DFT results

When LiAgAl$_2$Te$_4$ (space group I$\bar{4}$, #82) is calculated with r2SCAN+rVV10 shifted to the HSE06 gap, the photon energy hν at the 1 per micron onset of direct absorption is 2.90 eV, the computed absorption edge offset above E$_g$ is 0.11 eV, the photon energy hν at the 10 per micron onset of direct absorption is 3.37 eV, the linear absorption coefficient (direct transitions, 589 nm) is 0.00 per μm and the ideal solar cell efficiency η (thickness L = 0.5 μm, direct absorption) is 6.0 %.
We ran r2SCAN shifted to the HSE06 gap on LiAgF$_6$ (space group R$\bar{3}$, #148) and found that its photon energy hν at the 1 per micron onset of direct absorption is 3.46 eV, its computed absorption edge offset above E$_g$ is 0.06 eV, its photon energy hν at the 10 per micron onset of direct absorption is 3.62 eV, its linear absorption coefficient (direct transitions, 589 nm) is 0.00 per μm and its ideal solar cell efficiency η (thickness L = 0.5 μm, direct absorption) is 1.4 %.
When olivine LiFePO$_4$ is calculated with r2SCAN+U shifted to the HSE06 gap, the photon energy hν at the 1 per micron onset of direct absorption is 4.88 eV, the computed absorption edge offset above E$_g$ is 0.78 eV, the photon energy hν at the 10 per micron onset of direct absorption is 5.91 eV, the linear absorption coefficient (direct transitions, 589 nm) is 0.00 per μm and the ideal solar cell efficiency η (thickness L = 0.5 μm, direct absorption) is 0.0 %.
When AgInF$_4$ (space group Cmmm, #65) is calculated with r2SCAN shifted to the HSE06 gap, the photon energy hν at the 1 per micron onset of direct absorption is 3.42 eV, the computed absorption edge offset above E$_g$ is 0.50 eV, the photon energy hν at the 10 per micron onset of direct absorption is 6.39 eV, the linear absorption coefficient (direct transitions, 589 nm) is 0.00 per μm and the ideal solar cell efficiency η (thickness L = 0.5 μm, direct absorption) is 2.0 %.
When InHf2(PO4)3 (space group R-3c) is calculated with r2SCAN shifted to the HSE06 gap, the photon energy hν at the 1 per micron onset of direct absorption is 5.59 eV, the computed absorption edge offset above E$_g$ is 0.00 eV, the photon energy hν at the 10 per micron onset of direct absorption is 5.63 eV, the linear absorption coefficient (direct transitions, 589 nm) is 0.00 per μm and the ideal solar cell efficiency η (thickness L = 0.5 μm, direct absorption) is 0.0 %.
We ran r2SCAN+rVV10 shifted to the HSE06 gap on NaTl$_2$Br$_3$ (space group Immm, #71) and found that its photon energy hν at the 1 per micron onset of direct absorption is 3.45 eV, its computed absorption edge offset above E$_g$ is 0.44 eV, its photon energy hν at the 10 per micron onset of direct absorption is 4.09 eV, its linear absorption coefficient (direct transitions, 589 nm) is 0.00 per μm and its ideal solar cell efficiency η (thickness L = 0.5 μm, direct absorption) is 1.3 %.
We ran r2SCAN+U+rVV10 shifted to the HSE06 gap on InCrCl6 (space group C2) and found that its photon energy hν at the 1 per micron onset of direct absorption is 4.29 eV, its computed absorption edge offset above E$_g$ is 0.09 eV, its photon energy hν at the 10 per micron onset of direct absorption is 4.46 eV, its linear absorption coefficient (direct transitions, 589 nm) is 0.00 per μm and its ideal solar cell efficiency η (thickness L = 0.5 μm, direct absorption) is 0.0 %.
When MgCr$_3$O(PO$_4$)$_3$ (space group P2$_1$/m, #11) is calculated with r2SCAN+U shifted to the HSE06 gap, the photon energy hν at the 1 per micron onset of direct absorption is 3.60 eV, the computed absorption edge offset above E$_g$ is 0.20 eV, the photon energy hν at the 10 per micron onset of direct absorption is 5.44 eV, the linear absorption coefficient (direct transitions, 589 nm) is 0.00 per μm and the ideal solar cell efficiency η (thickness L = 0.5 μm, direct absorption) is 0.8 %.
When RbKUBr6 (space group P-31c) is calculated with r2SCAN+U shifted to the HSE06 gap, the photon energy hν at the 1 per micron onset of direct absorption is 4.00 eV, the computed absorption edge offset above E$_g$ is 0.82 eV, the photon energy hν at the 10 per micron onset of direct absorption is 4.16 eV, the linear absorption coefficient (direct transitions, 589 nm) is 0.00 per μm and the ideal solar cell efficiency η (thickness L = 0.5 μm, direct absorption) is 0.3 %.
When NaBiZn2F8 (space group Cmmm) is calculated with r2SCAN shifted to the HSE06 gap+SOC, the photon energy hν at the 1 per micron onset of direct absorption is 5.29 eV, the computed absorption edge offset above E$_g$ is 0.10 eV, the photon energy hν at the 10 per micron onset of direct absorption is 5.33 eV, the linear absorption coefficient (direct transitions, 589 nm) is 0.00 per μm and the ideal solar cell efficiency η (thickness L = 0.5 μm, direct absorption) is 0.0 %.
When FeSb(PO$_4$)$_2$ (space group P2$_1$/m, #11) is calculated with r2SCAN+U+rVV10 shifted to the HSE06 gap, the photon energy hν at the 1 per micron onset of direct absorption is 2.95 eV, the computed absorption edge offset above E$_g$ is 0.02 eV, the photon energy hν at the 10 per micron onset of direct absorption is 3.41 eV, the linear absorption coefficient (direct transitions, 589 nm) is 0.00 per μm and the ideal solar cell efficiency η (thickness L = 0.5 μm, direct absorption) is 5.1 %.
When Na$_3$AsSO$_3$·7H$_2$O (space group P2$_1$, #4) is calculated with r2SCAN shifted to the HSE06 gap, the photon energy hν at the 1 per micron onset of direct absorption is 5.42 eV, the computed absorption edge offset above E$_g$ is 0.32 eV, the photon energy hν at the 10 per micron onset of direct absorption is 6.60 eV, the linear absorption coefficient (direct transitions, 589 nm) is 0.00 per μm and the ideal solar cell efficiency η (thickness L = 0.5 μm, direct absorption) is 0.0 %.
When NH$_4$KI$_2$ (space group I4$_1$/amd, #141) is calculated with r2SCAN shifted to the HSE06 gap, the photon energy hν at the 1 per micron onset of direct absorption is 4.73 eV, the computed absorption edge offset above E$_g$ is 0.01 eV, the photon energy hν at the 10 per micron onset of direct absorption is 5.49 eV, the linear absorption coefficient (direct transitions, 589 nm) is 0.00 per μm and the ideal solar cell efficiency η (thickness L = 0.5 μm, direct absorption) is 0.0 %.
We ran r2SCAN shifted to the HSE06 gap on NaGd$_2$RuO$_6$ (space group P2$_1$/c, #14) and found that its photon energy hν at the 1 per micron onset of direct absorption is 2.86 eV, its computed absorption edge offset above E$_g$ is 0.11 eV, its photon energy hν at the 10 per micron onset of direct absorption is 3.21 eV, its linear absorption coefficient (direct transitions, 589 nm) is 0.00 per μm and its ideal solar cell efficiency η (thickness L = 0.5 μm, direct absorption) is 6.0 %.
When Li$_2$Ba$_2$Pb$_7$(P$_4$O$_{13}$)$_2$(P$_2$O$_7$)$_2$ (space group P$\bar{1}$, #2) is calculated with r2SCAN shifted to the HSE06 gap+SOC, the photon energy hν at the 1 per micron onset of direct absorption is 5.02 eV, the computed absorption edge offset above E$_g$ is 0.03 eV, the photon energy hν at the 10 per micron onset of direct absorption is 5.39 eV, the linear absorption coefficient (direct transitions, 589 nm) is 0.00 per μm and the ideal solar cell efficiency η (thickness L = 0.5 μm, direct absorption) is 0.0 %.
We ran r2SCAN shifted to the HSE06 gap on K$_2$CuSi$_4$O$_{10}$ (space group P2$_1$/m, #11) and found that its photon energy hν at the 1 per micron onset of direct absorption is 4.65 eV, its computed absorption edge offset above E$_g$ is 0.01 eV, its photon energy hν at the 10 per micron onset of direct absorption is 6.06 eV, its linear absorption coefficient (direct transitions, 589 nm) is 0.00 per μm and its ideal solar cell efficiency η (thickness L = 0.5 μm, direct absorption) is 0.0 %.